Computed values

Within PET-MAD-S 1.6 (machine-learned potential), tetragonal AgCdScY [P4mm] is found to have a lowest Γ-point phonon frequency excluding acoustic modes (imaginary reported as negative) of 87.40 1/cm.
Within r²SCAN, monoclinic InNa$_3$P$_2$O$_8$ [C2/m] is found to have a lowest Γ-point phonon frequency excluding acoustic modes (imaginary reported as negative) of 54.25 1/cm, an average high-frequency dielectric constant of 2.640 and an isotropically averaged refractive index n(λ → ∞) of 1.625.
rhombohedral AlGaB$_2$N$_4$ [R3m] was studied in GGA-PBEsol, where its lowest Γ-point phonon frequency excluding acoustic modes (imaginary reported as negative) equals 120.7 1/cm, its average high-frequency dielectric constant equals 5.123, its mean κ$_{lat}$ (T = 300 K) equals 29.29 W m-1 K-1, its κ$_L$ (⊥ c, 300 K) equals 34.60 W m-1 K-1, its average lattice thermal conductivity of the isotopically pure crystal at 300 K equals 30.26 W m-1 K-1 and its isotropically averaged refractive index n(λ → ∞) equals 2.264.
Within MACE-MPA-0 (machine-learned potential), orthorhombic Sn$_2$GaMn$_6$Si$_3$ [Cmmm] (external pressure of 4 GPa) (remark: doubtful: it relaxed to a cell whose proportions differ from the given one's by over 8%) is found to have a lowest Γ-point phonon frequency excluding acoustic modes (imaginary reported as negative) of 79.23 1/cm.
Within GGA-PBEsol, rhombohedral Sc$_2$SiTe [R$\bar{3}$m] (+1% (10$\bar{1}$0) biaxial strain) is found to have a lowest Γ-point phonon frequency excluding acoustic modes (imaginary reported as negative) of 140.1 1/cm.
orthorhombic W$_5$Ta [Cmmm] was studied in MACE-MPA-0 (machine-learned potential), where its lowest Γ-point phonon frequency excluding acoustic modes (imaginary reported as negative) equals 146.2 1/cm.
tetragonal IrTa [I4$_1$/amd] was studied in HISS, where its lowest Γ-point phonon frequency excluding acoustic modes (imaginary reported as negative) equals 117.3 1/cm.
rhombohedral Cd$_2$YAsO$_6$ [R3] was studied in SevenNet-l3i5+D3(BJ) (machine-learned potential), where its lowest Γ-point phonon frequency excluding acoustic modes (imaginary reported as negative) equals 83.62 1/cm.
rhombohedral CdCN$_2$ [R$\bar{3}$m] was studied in r²SCAN+D3(BJ), where its lowest Γ-point phonon frequency excluding acoustic modes (imaginary reported as negative) equals 201.2 1/cm, its average high-frequency dielectric constant equals 4.152, its isotropically averaged refractive index n(λ → ∞) equals 2.038 and its signed birefringence (n$_ε$ − n$_ω$) equals 0.652.
Au2In [Cmcm] was studied in DFT-LDA, where its lowest Γ-point phonon frequency excluding acoustic modes (imaginary reported as negative) equals -34.03 1/cm.
tetragonal Pt$_8$Mn [I4/mmm] (applied [100]–[001] shear of +2.25%) was studied in GGA-PBEsol, where its lowest Γ-point phonon frequency excluding acoustic modes (imaginary reported as negative) equals 98.03 1/cm.
Fe5Pt [Cmmm] was studied in HSE, where its lowest Γ-point phonon frequency excluding acoustic modes (imaginary reported as negative) equals -222.5 1/cm.
Within HSE, Bi2Se2Te [I4/mmm] is found to have a lowest Γ-point phonon frequency excluding acoustic modes (imaginary reported as negative) of -70.06 1/cm.
trigonal AlBN$_2$ [P3m1] was studied in GGA-PBEsol, where its lowest Γ-point phonon frequency excluding acoustic modes (imaginary reported as negative) equals 301.5 1/cm, its mean κ$_{lat}$ (T = 300 K) equals 31.37 W m-1 K-1, its κ$_L$ (⊥ c, 300 K) equals 26.48 W m-1 K-1, its c-axis component of the lattice thermal conductivity tensor at 300 K equals 41.17 W m-1 K-1 and its average lattice thermal conductivity of the isotopically pure crystal at 300 K equals 31.66 W m-1 K-1.
Within rVV10, monoclinic Pt$_2$NbTaS$_6$Se$_2$ [Cm] (-1.5% (001) biaxial strain) is found to have a lowest Γ-point phonon frequency excluding acoustic modes (imaginary reported as negative) of 61.68 1/cm.
Within HSE, orthorhombic Cu$_2$GeS$_3$ [Imm2] ([010] axis strained uniaxially by -2.25%) is found to have a lowest Γ-point phonon frequency excluding acoustic modes (imaginary reported as negative) of 68.49 1/cm.